Computed values

[HSE06] PbY2I2 [P-3m1]: theoretical band gap = 0.3 eV
[r²SCAN+U+rVV10] Cd3MnBr8 [R-3m, #166]: theoretical band gap = 3.0 eV